Calculated properties

Crystal; System; Functional; Remark; Electron-impact TICS at 70 eV [Å²]; Electron-impact TICS at 100 eV [Å²]; Electron-impact TICS at 200 eV [Å²]; Electron-impact TICS at 500 eV [Å²]; Electron-impact TICS at 1000 eV [Å²]
gaseous Ni(EtCp)H; name: (ethylcyclopentadienyl)hydridonickel; binary-encounter-Bethe (BEB) theory on Hartree-Fock orbitals with an ωB97M-V threshold; "not checked against measurements; its ionization threshold is unsure; Hartree-Fock's electronic state may differ from DFT's"; 18.3; 18.0; 14.8; 9.00; 5.57
gaseous MoS3; name: molybdenum trisulfide; binary-encounter-Bethe (BEB) theory on Hartree-Fock orbitals with an ωB97M-V threshold; "not checked against measurements; Hartree-Fock's electronic state may differ from DFT's"; 15.4; 14.5; 10.9; 6.19; 3.70
gaseous IrS2; name: iridium disulfide; binary-encounter-Bethe (BEB) theory on Hartree-Fock orbitals with an ωB97M-V threshold; "not checked against measurements; Hartree-Fock's electronic state may differ from DFT's; spin-contaminated"; 12.0; 11.4; 8.91; 5.17; 3.12
gaseous AsS2; name: arsenic disulfide; binary-encounter-Bethe (BEB) theory on Hartree-Fock orbitals with an ωB97M-V threshold; "not checked against measurements; its ionization threshold is unsure"; 10.6; 9.83; 7.24; 4.00; 2.37
gaseous CuMe; name: methylcopper; binary-encounter-Bethe (BEB) theory on Hartree-Fock orbitals with an ωB97M-V threshold; "not checked against measurements; Hartree-Fock's electronic state may differ from DFT's"; 5.92; 6.10; 5.51; 3.76; 2.46
gaseous Ru(O2CH)3; name: tris(formato)ruthenium; binary-encounter-Bethe (BEB) theory on Hartree-Fock orbitals with an ωB97M-V threshold; "not checked against measurements; its ionization threshold is unsure; Hartree-Fock's electronic state may differ from DFT's"; 16.3; 17.0; 14.9; 9.47; 5.93
gaseous RuF(CO)3; name: tricarbonylfluororuthenium; binary-encounter-Bethe (BEB) theory on Hartree-Fock orbitals with an ωB97M-V threshold; "not checked against measurements; Hartree-Fock's electronic state may differ from DFT's"; 12.5; 13.0; 11.4; 7.30; 4.58
gaseous WO2(NEtMe)2; name: bis(ethylmethylamido)dioxotungsten; binary-encounter-Bethe (BEB) theory on Hartree-Fock orbitals with an ωB97M-V threshold; "not checked against measurements; Hartree-Fock's electronic state may differ from DFT's"; 25.5; 25.5; 20.9; 12.6; 7.70